Computed values

[HSE] Co₈Au in I4/mmm, no. 139, (001) facet, 5.3 Å thin film (remark: doubtful: the cells may be in different spin or electronic states, so their differences needn't come from the stated change): electronic density of states near the Fermi level (within about 0.2 eV) = 0.260 states/eV per atom, spin polarisation near the Fermi level = 14.09 %, largest atomic spin magnetic moment = 2.192 μ_B
[GGA-PBEsol] Ti₁₇MoSi₆C₆ in Amm2, no. 38: electronic density of states near the Fermi level (within about 0.4 eV) = 0.578 states/eV per atom
[PBEsol+DMFT] HNiOCl in P6₃mc, no. 186, (112̄0) facet, 6.6 Å thin film: largest local d moment surviving at long times in the paramagnet = 1.886 μ_B, maximum instantaneous local moment of a d shell = 1.917 μ_B
[optB88-vdW] VSe₂ in P6̄m2, no. 187, two-dimensional crystal, 1 ML: calculated bandgap = 0.18 eV